Rb2S (Fm-3m) (on the lattice of K2S) was studied in mBEEF, where its calculated smallest direct gap equals 3.527 eV.
Within PBEsol+D3(BJ), AlTlHgSeTe₃ (P1) is found to have a calculated smallest direct gap of 0.495 eV.